Calculated properties

ZnAgAuPt (space group P4mm), point defect Ni_{Pt}, 1 out of 8 by HSE12s => density of states within about 0.4 eV of the Fermi level 0.247 states/eV per atom
(100) SnCa₂O₄ surface (space group Pbam), 14.3 Å thick film by MACE-MPA-0 (machine-learned potential) => surface energy 1.54 J/m2
Ti₈CO₄ (space group P-4m2), neutral point defect Va_{Ti} (next to 3 O), 26-atom supercell, referenced to the pure elements by HSE06 (remark: doubtful: it includes the strain energy of another functional's geometry) => defect formation energy 1.56 eV
Au₃Y₂Ca (space group P4/mmm) by HSE06 => density of states within about 0.2 eV of the Fermi level 0.555 states/eV per atom
MoSn5 (space group I4/mcm), neutral Sn-on-Mo antisite, 24-atom cell by r²SCAN => mean outward shift of the defect site's first shell of neighbours 0.142 Å, largest shift of a host atom 0.167 Å
Rh₂BaSb (space group R-3m), point defect Pb_{Sb}, 1 out of 8 by rev-vdW-DF2 (remark: doubtful: it includes the strain energy of another functional's geometry) => substitution energy 1.11 eV
Ti6Co2NiPd3 (space group Cmmm) by r2SCAN+rVV10 => volume 14.0 Å³/atom
LaZnAl (space group Imm2), neutral La vacancy (site 1 of 2), 24-atom cell by r2SCAN+D3(BJ)-ATM (remark: doubtful: the average over energy may be far from the value at the Fermi level itself, and can even change the other way) => density of states within about 0.4 eV of the Fermi level 0.484 states/eV per atom
TiHf₃S₄Se₄, point defect Te_{S} (site 4 of 4) in a sheet, 1 out of 12 by r2SCAN+rVV10 => ionization energy 6.01 eV
Ag₃RbTe₂ (space group C2/m) by PBEsol => volume 34.3 Å³/atom
Sc₃SiC (space group Pm-3m), point defect As_{Si}, 1 out of 7 by r2SCAN+SOC (remark: doubtful: it includes the strain energy of another functional's geometry) => substitution energy -0.57 eV
stannite-type ZnCu₂GeSe₄ by BEEF-vdW => calculated widest gap near the Fermi level 0.341 eV, calculated gap between filled and empty levels 0.000 eV; vs experiment: ZnCu2GeSe4 (phase not stated): band gap 1.57 eV (300 K, direct, average or recommended value)
Ca2LaIr (space group Pnma), (010) surface, 14.4 Å film by PET-MAD-S 1.6 (machine-learned potential) => surface energy 0.61 J/m2
Sc₄AsTe₃ (space group Cmmm), point defect Al_{As}, 1 out of 4 by PBEsol => substitution energy 2.73 eV
NbWRh2Ni4 (space group Cmmm) by MACE-MPA-0 (machine-learned potential) => volume 13.1 Å³/atom
AgCN$_{4}$H$_{4}$ (space group P$\bar{1}$), neutral nitrogen antisite on the silver site, 40-atom cell, μ$_{i}$ = μ$_{i}$(pure element) by LDA (remark: doubtful: it includes the strain energy of another functional's geometry) => defect formation energy 3.29 eV
NbTa₂TiC₄ (space group P4mm) by r²SCAN => lattice constant a 3.140 Å, lattice constant c 8.875 Å, density 10.45 g/cm³, mean distance to the nearest neighbour 2.181 Å, shortest distance between two atoms 2.134 Å
Ga₂Pd₃Ba (space group P6/mmm), neutral point defect Va_{Ba}, calculated in a cell of 36 atoms by optPBE-vdW => density of states within about 0.4 eV of the Fermi level 0.318 states/eV per atom
Bi₂ZnSr₆ (space group P31m), neutral point defect Va_{Sr} (11-fold site), calculated in a cell of 27 atoms by HSE03 (remark: doubtful: the average over energy may be far from the value at the Fermi level itself, and can even change the other way) => density of states within about 0.4 eV of the Fermi level 0.348 states/eV per atom
AuK₂Cs₃As₂, film, in (11-20) orientation,, about 9 Å thick, orientation given in the ordered crystal's axes, with indium in place of the outermost gold by LDA => work function 2.65 eV
Ti2MoCo (space group Fm-3m), V substituting for Ti, 1 in 16 by PBEsol => density of states within about 0.4 eV of the Fermi level 0.873 states/eV per atom
Bi₂CuTi₄ (space group I4/mcm) by PBEsol => energy of formation -0.20 eV/atom
Al₂In₃P₄Sb (space group Cm), neutral point defect Va_{Al} (next to 1 P and 3 Sb), 30-atom supercell, referenced to the pure elements by WC (remark: doubtful: it includes the strain energy of another functional's geometry) => defect formation energy 2.32 eV
Bi₃SbS₆ (space group Cmc2₁) by PET-MAD-S 1.6 (machine-learned potential) => energy of formation -0.35 eV/atom